Q: What does harmonic transition-state theory on rev-vdW-DF2 give for the reaction (Cp)* → CHCHCHCHCH* on Al-terminated NiAl(100) (remark: this method missed its lab check on barriers)?
A: The log10 of the forward rate constant in s⁻¹ (200 °C) is -3.2, the log10 of the forward rate constant in s⁻¹ (300 °C) is -0.3, the log10 of the forward rate constant in s⁻¹ (400 °C) is 1.8 and the log10 of the backward rate constant in s⁻¹ (300 °C) is 0.6.

Q: What does PBEsol on r²SCAN+rVV10 geometries give for a self-supporting (010)-cut sheet of orthorhombic HfO$_2$ (polar space group Pmn2_1, No. 31) made up of 6 layers of cations (indexed on a 3.4 × 5.1 × 3.8 Å cell, with 1 H2O taken up on each face per 26 Å² cell) (remark: not checked against measurements; sensitive to the arrangement of H)?
A: The magnitude of the difference between its faces' vacuum levels is 0.01 eV.